Calculated properties

Calculations on Cd$_{3}$HgSTe$_{3}$ (R3m) with rev-vdW-DF2 yield a lowest optical phonon at the zone centre (negative if imaginary) of 13.02 cm⁻¹. With SevenNet-0 (machine-learned potential), we obtain for Fe4Ir (I4/m) a lowest optical phonon at the zone centre (negative if imaginary) of 112.7 cm⁻¹.